Simulation summary

According to r2SCAN, the (S_C + As_Si) complex in 4H-silicon carbide [P6₃mc, #186] (4H, q = +1, point group C3v) has an interatomic distance d_S–Si from the defect S, averaged over 3 adjacent Si atoms of 2.140 Å and a total magnetic moment (spin contribution) of 0 μ_B.